In₆NP₅ (#25), Sn_In (site 4 of 4), 1 in 12
functional: N12
remark: doubtful: it includes the strain energy of another functional's geometry
ΔE_sub: 0.5 eV

(100) ScNbSi surface (#129), 7.7 Å film
functional: MVS
DOS near E_F (about ±0.2 eV): 1.019 states/eV per atom

CePd2Al2In6 (C2/m)
functional: r2SCAN
V/N: 22 Å3/atom

NaGaGeO4 (I-4)
functional: AM05
calculated largest eigenvalue gap in the neighborhood of the Fermi level: 3.457 eV
calculated gap between the highest occupied and lowest unoccupied levels: 3.457 eV

Mg₅Zn₂In (#69)
functional: HSE12
DOS near E_F (about ±0.4 eV): 0.314 states/eV per atom

(110) Ba₂Hf₃O₈ surface (#12), 11.4 Å film
functional: AM05
remark: doubtful: it includes the strain energy of another functional's geometry
surface formation energy: 0.9 J/m2

HfZr₂MoN₄ (#156), Zr_Hf⁰, 32-atom cell
functional: r2SCAN
DOS near E_F (about ±0.4 eV): 0.502 states/eV per atom

tau-MnAl (#123)
functional: vdW-DF2
DOS near E_F (about ±0.4 eV): 0.639 states/eV per atom
spin polarisation near the Fermi level: -29.50 %
largest on-site spin moment: 2.271 μB
observed: MnAl (τ, P4/mmm): ordered moment = 1.94 μB (for Mn)

SrMg2PtGe (I4mm), (100) surface, 8.8 Å film
functional: r2SCAN
mean distance to the closest neighbouring atom: 2.687 Å
film thickness (nucleus to nucleus): 6.674 Å
shortest interatomic distance: 2.409 Å

(100) LaRhGa₃ surface (#107), 4.3 Å film
functional: HSE06
calculated VBM–CBM gap: 0.0 eV

(101) Hf₃Ge₂ surface (#127), 4.9 Å film
functional: PBEsol
DOS near E_F (about ±0.2 eV): 0.853 states/eV per atom

MgAg2TiS4 (I-4), Br substituting for S, 1 in 16
functional: LDA
remark: doubtful: the moment doesn't fit the electron count, so bands are partly filled on this k-mesh
total magnetization of the cell: 0.861 μB
largest on-site spin moment: 0.577 μB

(001) NiCu₂Sn₄ surface (#12), 10.3 Å film
functional: TM
remark: doubtful: it includes the strain energy of another functional's geometry
surface formation energy: 1.0 J/m2

HgIn2PbI4 (C2/m)
functional: r2SCAN
mean bond length at the I site for 2-fold coordination: 3.250 Å

TaMo₁₀ (#12)
functional: PET-OMat-S (machine-learned potential)
V/N: 16 Å3/atom

PbGeSi₂C₂Sn₂ (#5)
functional: SevenNet-0 (machine-learned potential)
V/N: 20 Å3/atom

Sr₃NiAl₃Ge₂ (#189), Sn_Al, 5.56% Sn
functional: HISS
DOS near E_F (about ±0.4 eV): 0.296 states/eV per atom

K2Ir2TeSe3 (Cm)
functional: MACE-MPA-0 (machine-learned potential)
E_f: -0.6 eV/atom

Ta₃WCo₆ (#1)
functional: PET-OMat-S (machine-learned potential)
shear modulus (VRH average): 67.60 GPa
Hill-averaged Young's modulus: 184.7 GPa
max. Γ phonon freq. (computed cell): 304.7 cm-1
enthalpy of mixing ΔH_mix from the Fdd2 end members Ta₂Co₃ and W₂Co₃: -2.160 meV per atom
Poisson's ratio from the Hill-averaged bulk and shear moduli: 0.366
polycrystalline P-wave velocity: 4.857 km s⁻¹

Si₃Ge₂Sn (#6)
functional: HSE06
calculated largest eigenvalue gap in the neighborhood of the Fermi level: 0.650 eV
calculated gap between the highest occupied and lowest unoccupied levels: 0.650 eV

Sc₈C₅ (#12), Va_C⁰ (site 2 of 3), 26-atom cell
functional: HSE06
DOS near E_F (about ±0.4 eV): 0.500 states/eV per atom

(10-10) MgCuSb surface (#186), 11.2 Å film
functional: r2SCAN
work function Φ: 4.4 eV

(100) Sc₂Ag₃Ga₂ surface (#65), 10.3 Å film
functional: HSE06
remark: doubtful: it includes the strain energy of another functional's geometry
surface formation energy: 1.1 J/m2

(110) HfPd₂Ag surface (#123), 7.2 Å film
functional: LDA
remark: doubtful: it includes the strain energy of another functional's geometry
surface formation energy: 1.8 J/m2